Computed values

crystal	theory	remark	barrier to pass through the sheet from its deepest site [eV]
lone sodium atom on a free-standing one-layer 1H-TaS2 membrane with one vacant S column (two S atoms missing)	RPBE on rev-vdW-DF2 geometries	not checked against measurements	3.26
one Sr atom on free-standing monolayer InSe with one Se vacancy in the upper face	HSE06+rVV10 on r²SCAN+rVV10 geometries	not checked against measurements; leaving the opening costs more; a lower state that displaces an atom of the sheet isn't counted	1.25
one Sc atom on suspended single-layer 1H-MoTe2 containing one Mo vacancy	rev-vdW-DF2 on r²SCAN+rVV10 geometries	not checked against measurements; leaving the opening costs more	4.39
Cd single atom on pristine 1T-phase SnS2 monolayer, free-standing	HSE06+rVV10 on r²SCAN+rVV10 geometries	not checked against measurements; a lower state that displaces an atom of the sheet isn't counted	2.29
single Ti atom on suspended pristine single-layer 1H-WSe2, 4% biaxial tension applied	r²SCAN+rVV10	not checked against measurements; may not be converged; assumes that the spin changes freely; at its deepest site the atom has taken the place of one W, which it pushed off	2.29
single-atom Ru on a suspended graphene monolayer with a 21.8° misorientation tilt grain boundary built from pentagons and heptagons	r²SCAN+rVV10	not checked against measurements	4.83
one Fe atom on free-standing monolayer 1T-SnS2 with two S vacancies, one in each face and as close as they can be	HSE06+rVV10 on r²SCAN+rVV10 geometries	not checked against measurements; assumes that the spin changes freely; a lower state that displaces an atom of the sheet isn't counted	1.04